Q: What does r2SCAN give for Ta2NbPd8 (C2/m, monoclinic)?
A: The reflectance (450 nm) is 53 %, the reflectance (550 nm) is 55 %, the reflectance (633 nm) is 54 % and the reflectance (650 nm) is 54 %.

Q: What does r2SCAN give for CaY4Pd5 (P4/mmm)?
A: The reflectance (450 nm) is 36 %, the reflectance (550 nm) is 52 %, the reflectance (633 nm) is 64 % and the reflectance (650 nm) is 65 %.